In₄SiGe₃O₁₄ in R3̄m
functional: PBE+D3(BJ)
remark: doubtful: it includes the strain energy of another functional's geometry
mixing enthalpy with respect to Fd3̄m In₂Ge₂O₇ and Fd3̄m In₂Si₂O₇: -0.673 meV per atom

In₂SiGeO₇ in Imma
functional: r²SCAN
remark: doubtful: the cell and its end members may not have kept one structure
mixing enthalpy with respect to Fd3̄m In₂Ge₂O₇ and Fd3̄m In₂Si₂O₇: -1.996 meV per atom